First-principles data

gaseous WCl4(NH2), name: amidotetrachlorotungsten | binary-encounter-Bethe (BEB) theory on Hartree-Fock orbitals with an ωB97M-V threshold (remark: not checked against measurements; Hartree-Fock's electronic state may differ from DFT's) | electron-impact total ionization cross section (TICS) at 10 eV 0.100 Å² | electron-impact total ionization cross section (TICS) at 12 eV 0.266 Å² | electron-impact total ionization cross section (TICS) at 15 eV 1.91 Å² | electron-impact total ionization cross section (TICS) at 20 eV 6.26 Å² | electron-impact total ionization cross section (TICS) at 30 eV 12.3 Å² | electron-impact total ionization cross section (TICS) at 50 eV 17.2 Å²
the gas-phase dissociative electron attachment e⁻ + GaBr2I → GaBrI + Br⁻ | PBE0-D3(BJ)//ωB97X-D3(BJ) (remark: not checked against measurements) | 0 K thermochemical limit for the reaction 0.15 eV
MgO (magnesium oxide), Li substitutional on Mg (LiMg), q = -1, n_def = 1 × 10²⁰ cm⁻³, no scattering by free carriers | PBEsol (partly with r2SCAN force constants) + T-matrix and Boltzmann transport (remark: the same calculation in r2SCAN missed its lab check on dopants that give free carriers; the defect's scattering is probably a little low) | κL (300 K, boundary MFP 20 nm) 18.4 W/(m K) | κL (300 K, boundary MFP 100 nm) 30.0 W/(m K) | κL (300 K, boundary MFP 1000 nm) 40.6 W/(m K)
amorphous HfO2 capacitor with TiN(001) electrodes, N atom (bonded to 6 Ti at 2.09 to 2.15 Å; 3.0 Å from the defect's centre; 2.1 Å into the electrode from the electrode's outer plane) at an N vacancy (4.2 Å into the electrode from the electrode's outer plane) in a stack | LAK ΔSCF on r2SCAN geometries (remark: atoms' shifts narrowly missed their lab check; one small model of the interface; the stack has a lower, rebuilt form) | N 1s CLS vs. the same atom with the defect absent 0.06 eV
Ag ad-cluster of 5 atoms on Ag(111), prior to any reaction with the substrate | PBEsol (remark: the same calculation in r2SCAN+rVV10 missed its lab check) | energy of the heaped or upright form less the flat-lying form 0.35 eV
gaseous SiMe2(NH2)2 | PBE0-D3(BJ) | permanent electric dipole moment 0.11 D | ε_HOMO -6.94 eV | computed frontier orbital energy gap 6.63 eV | E_ZPVE 331.4 kJ mol⁻¹ | S°_298 369 J/(mol K) | strongest infrared absorption peak, harmonic wavenumber 932 cm-1
B1-phase GaN with Zn occupying 25% and Ti occupying 25% of cation sites, zero stress, one Ga24Zn12Ti12N48 special quasirandom structure (SQS) | r²SCAN (remark: not checked against measurements) | a-axis lattice parameter 4.262 Å
slab model of the orthorhombic Pca21 ZrO2 (001) surface (free-standing, 6 cation layers), P along c, 1 F⁻ added to the P+ surface and 1 H⁺ to the P− surface per 27 Å² | one-shot HSE06 on r2SCAN+rVV10 orbitals and geometries (remark: not checked against measurements; sensitive to the arrangement of H; the k-mesh can miss a band edge) | electron affinity of the P+ face measured from the bulk EC 1.73 eV | electron affinity of the P− face measured from the bulk EC 1.96 eV
C2H2(a) → CHC(a) + H(a) on the Mo(110) surface with a preadsorbed oxygen density of 10.7 atoms/nm², supercell area of 1.12 nm² | r2SCAN+rVV10//rev-vdW-DF2 (remark: not checked against measurements; the layer rearranges into a lower form than its reference; the layer has a lower arrangement that the search missed) | reaction energy for separately adsorbed reactants and products 0.60 eV
Al(CH3)2ClF(ads) → Al(CH3)2F(ads) + Cl(ads) on RhAl(110) with mixed Al/Rh termination | harmonic transition-state theory on optB88-vdW//rev-vdW-DF2 (remark: the same calculation in rev-vdW-DF2 missed its lab check on barriers) | log10 of the rate constant of the forward reaction in s⁻¹ at 200 °C 8.4 | log10 of the rate constant of the forward reaction in s⁻¹ at 300 °C 9.2 | log10 of the rate constant of the forward reaction in s⁻¹ at 400 °C 9.8 | log10(k_rev/s⁻¹) at 300 °C, per site at unit coverages 8.3
amorphous oxide of In and Zn in the atomic ratio 1:5, O atom (bonded to 1 In and 3 Zn; 3.55 Å from the defect) at an O vacancy holding two H (charge +2; as one H on metal and a hydroxyl; the missing O was bonded to 1 In and 3 Zn; nearest metals Zn at 1.9 Å, Zn at 2.2 Å, In at 2.3 Å, Zn at 2.8 Å and Zn at 3.1 Å) | r²SCAN (remark: not checked against measurements; a learned potential made the glass; without the cell's charged background, about 0.2 eV higher per unit of positive charge; with the core hole its sign may differ) | O 1s BE shift (initial state only) vs. mean O BE of the defect-free film 0.61 eV | initial-state ΔBE(O 1s) vs. the same atom without the defect 0.06 eV
reaction Ru(tmm)(CO)* → Ru(CO)* + tmm* on Al-terminated RuAl(100), tmm: trimethylenemethane | harmonic transition-state theory on RPBE//rev-vdW-DF2 (remark: DFT didn't follow the whole path; an earlier saddle may be higher) | log10 of the rate constant of the forward reaction in s⁻¹ at 200 °C 1.4 | log10 of the rate constant of the forward reaction in s⁻¹ at 300 °C 3.2 | log10 of the rate constant of the forward reaction in s⁻¹ at 400 °C 4.5 | log10(k_rev/s⁻¹) at 300 °C, per site at unit coverages 1.4
antipolar orthorhombic (Pbca) Hf0.5Zr0.5O2 doped with 12.5 cat.% Dy, charge-compensated by oxygen vacancies on 3.12% of the O sites, zero stress, one Hf14Zr14Dy4O62 special quasirandom structure (SQS) | r2SCAN+rVV10 (remark: not checked against measurements; 4f levels left out) | computed electronic band gap (counting any defect levels) 4.19 eV
SiCl3N(C(CH3)(NCH3))(CH3)* → Me-amd* + SiCl3* on the Si-terminated NiSi2(111) surface, Me-amd: N,N'-dimethylacetamidinate | RPBE//rev-vdW-DF2 (remark: not checked against measurements; a lower, chelated state may have been missed) | reaction energy for separately adsorbed reactants and products -1.24 eV
the reaction Ru(acac)3(g) + 15/2 H2(g) → Ru(s) + 6 CO(g) + 9 CH4(g), acac: acetylacetonate | optB88-vdW//rev-vdW-DF2 (remark: this method missed its lab check, putting depositions too far uphill) | reaction energy (electronic) -0.63 eV | ΔG_rxn (200 °C, each gas at 1 bar) -5.65 eV | ΔG_rxn (300 °C, each gas at 1 bar) -6.77 eV | ΔG_rxn (400 °C, each gas at 1 bar) -7.85 eV
amorphous indium gallium zinc oxide with an atomic ratio of In:Ga:Zn = 1:1:2, In atom (neighbours O at 2.06, 2.08, 2.14 and 2.26 Å; nearest metal Zn at 2.99 Å; 3.03 Å from the defect) with the most spin in its sphere at an O vacancy holding one H (charge 0; as H on metal; the missing O was bonded to 1 In and 2 Zn; nearest metals Zn at 1.8 Å, Zn at 2.2 Å, Zn at 2.8 Å, In at 3.0 Å and Zn at 3.3 Å) | r²SCAN (remark: not checked against measurements; a learned potential made the glass; it may ionize in a larger cell; this method's Ga and In couplings were 30 to 70% too small in two measured radicals; the isotropic part lacks core polarization; this form is never the stable one in HSE06) | isotropic hyperfine interaction with the indium-115 nucleus 2489 MHz | ¹¹⁵In HFCC (smallest-magnitude principal component) 2422 MHz | principal hyperfine parameter Aii of ¹¹⁵In (second largest in magnitude) 2428 MHz | ¹¹⁵In hyperfine interaction along the principal axis of strongest coupling 2617 MHz
Zr5CuSb3 (zirconium copper antimonide) (P63/mcm, #193), r2SCAN-optimized geometry | r2SCAN + Boltzmann transport with a constant mean free path (remark: not checked against measurements) | transverse orbital magnetoresistance Δρ/ρ at Bλ = 100 T nm (averaged over three axes) 3.1 % | transverse orbital magnetoresistance Δρ/ρ at Bλ = 1000 T nm (averaged over three axes) 61 % | orbital magnetoresistance with field parallel to current (average of three axes, B times mean free path = 100 T nm) 1.6 % | orbital magnetoresistance with field parallel to current (average of three axes, B times mean free path = 1000 T nm) 24 %
AlMe3 adsorbed on bare anatase TiO2(101), non-dissociative adsorption, θ = 0.86 nm⁻² | r2SCAN+rVV10 (remark: not checked against measurements) | Ead with ½ E(Al2Me6) as the gas-phase reference -1.09 eV
the gas-phase silylation WH2Cp2 + SiH4 → WH2(SiH3)Cp + CpH | PBE0-D3(BJ)//ωB97X-D3(BJ) (remark: not checked against measurements; the saddle lies below the separated products; part of the path wasn't followed, so the barrier may be higher; strong spin-orbit coupling is left out) | ΔH‡ (298 K, triplet path, vs. separated reactants) 216.1 kJ mol⁻¹
amorphous InGaZnO4 cooled from the melt at 270 K/ps, O atom (bonded to 2 In and 1 Ga; 3.84 Å from the defect) at an O vacancy holding one H (charge +1; as H on metal; the missing O was bonded to 2 In and 2 Zn; nearest metals In at 1.9 Å, In at 2.4 Å, Zn at 2.8 Å, Zn at 2.8 Å and Zn at 3.0 Å) | r²SCAN (remark: not checked against measurements; a learned potential made the glass; without the cell's charged background, about 0.2 eV higher per unit of positive charge; with the core hole its sign may differ) | O 1s BE shift (initial state only) vs. mean O BE of the defect-free film 0.22 eV | initial-state ΔBE(O 1s) vs. the same atom without the defect 0.01 eV
monoclinic HfO2 (P21/c, #14), W substitutional on Hf (WHf), defect charge of +2 | r²SCAN (remark: such values missed their lab check, which had only other elements; the frozen core may make Hf's shifts 10 to 20% too large) | Hf 4f EB(defective) − EB(pristine) in the initial-state picture for an atom 3.3 Å from the defect centre 0.52 eV | initial-state EB(defective) − EB(pristine) for Hf 4f, averaged over 2 atoms 3.4 Å from the defect center 0.48 eV | initial-state EB(defective) − EB(pristine) for Hf 4f, averaged over 3 atoms 3.5 Å from the defect center 0.37 eV | Hf 4f EB(defective) − EB(pristine) in the initial-state picture for an atom 3.6 Å from the defect centre 0.40 eV | Hf 4f EB(defective) − EB(pristine) in the initial-state picture for an atom 3.9 Å from the defect centre 0.55 eV
gas-phase reaction Hf(NMe2)3(OSiMe3) → Hf(NMe2)3 + OSiMe3 | ωB97M(2)//PBE0-D3(BJ) (remark: not checked against measurements) | bond dissociation enthalpy, ΔH_298 593.6 kJ mol⁻¹
Ge-H bond oxidation by aqueous HO2⁻ (SiGe cluster model GeH2(SiH3)-H), oxidation by a one-step mechanism, 1 mol dm⁻³ etchant, 3 explicit water molecules added | DLPNO-CCSD(T)/CBS//B3LYP-D4 plus ωB97M-V/SMD solvation (remark: this method missed its lab check; the change with temperature is unreliable; B3LYP-D4 and ωB97M-V disagree, so the saddle may be misplaced; ωB97M-V's barriers for Ge and SiGe are far above those from measured etch rates) | common logarithm of the transition-state theory (TST) rate per bond per second in 1 molar etchant at 80 °C -5.0
CuAu-I AlGaAs2, Ru substitutional on Ga (RuGa), atomically ordered alloy | DD-RSH-CAM | photoluminescence linewidth at room temperature for recombination of a valence-band hole with the defect in charge state -1 0.24 eV
As dangling bond (back-bonded to two Ga and one In) near the Al2O3/In0.5Ga0.5As(110) interface, 1.0 Å into the In0.5Ga0.5As from interface 1, the upper (110) face of In0.5Ga0.5As against Al2O3, total charge 0, reaction: As• + H2 → As-H + H | r2SCAN+rVV10 (remark: one path at one site in one model; the released atom ends up bonded, not free; not checked against measurements) | E(separated products) − E(separated reactants) 2.55 eV
4H-SiC (P63mc, #186), O–vacancy defect pair (OC–VSi), 4H polytype, charge -1, spin 1/2, on the hexagonal site of C and the quasi-cubic site of Si, about C1 symmetry, nucleus: Si with 4 C at 1.84 to 1.90 Å, 1.84 Å from the atom with the most spin | HSE06 (remark: the isotropic part lacks core polarization) | isotropic part of the ²⁹Si hyperfine tensor 30.3 MHz | b(²⁹Si) (A∥ = a + 2b) -1.33 MHz
Si(100)-(2×1), with one OH and one H on each dimer, and every OH on the same side of the row, inhibitor layer of aniline (bound by aniline → C6H6N* + H*, opening a bond of the surface), 1.18 nm² cell, 0.8 molecules per nm² | r2SCAN+rVV10 (remark: this layer may not form) | mean N-Si bond length to the surface 1.74 Å | average Bader charge on each molecule's largest adsorbed fragment -0.77 e | change in the surface-normal dipole moment per cell compared with the uninhibited surface, positive if its positive end is on the vacuum side 0.10 e Å
gas-phase reaction AlEt3 + H2S → AlEt2(SH) + C2H6 | transition-state theory on PBE0-D3(BJ) (remark: not checked against measurements; the barrier from the reactants' complex may be much higher) | common logarithm of the pseudo-unimolecular rate constant in s⁻¹ at 200 °C with the co-reactant at 100 Pa 2.7 | common logarithm of the pseudo-unimolecular rate constant in s⁻¹ at 300 °C with the co-reactant at 100 Pa 2.6 | common logarithm of the pseudo-unimolecular rate constant in s⁻¹ at 400 °C with the co-reactant at 100 Pa 2.6
gas-phase oxidative-addition pathway from Pt(CH3)2 + NH3 to PtH(CH3)2(NH2) | ωB97M-V//ωB97X-D3(BJ) (remark: this method missed its lab check on transition metals' reaction enthalpies; a species has a lower, rearranged form) | ΔHr(T = 298 K) 18.3 kJ mol⁻¹ | free enthalpy of reaction ΔrG at 100 °C and 1 bar 70.7 kJ mol⁻¹ | free enthalpy of reaction ΔrG at 200 °C and 1 bar 84.7 kJ mol⁻¹ | free enthalpy of reaction ΔrG at 300 °C and 1 bar 98.4 kJ mol⁻¹ | free enthalpy of reaction ΔrG at 400 °C and 1 bar 111.9 kJ mol⁻¹
F⁻ production by DEA to gas-phase GaF(NH2) with Ga(NH2) as the neutral fragment | r2SCAN-D4//ωB97X-D3(BJ) (remark: not checked against measurements) | 0 K thermochemical limit for the reaction 0.40 eV
gaseous Co(CO)(NO), name: carbonyl(nitrosyl)cobalt | PBE0-D3(BJ)//ωB97X-D3(BJ) (remark: not checked against measurements; not a one-electron transition, so may not be a spectrum's first strong band) | anion VDE 2.01 eV
S at the symmetric Σ11 (113)[1-10] tilt GB in face-centered cubic Rh, interstitial, 8.35 solute atoms/nm² | LAK + Landauer transport (remark: the same calculation in r2SCAN missed its lab check on pure metals' clean boundaries; the solute changed the boundary's structure; may not be converged) | ΔγGB (specific resistance change from the clean GB) 0.322 fΩ m² | Sharvin-corrected specific resistance 0.508 fΩ m² | average reflection probability R 54.8 % | area-normalized Landauer conductance 1.078 ×10¹⁵ S/m²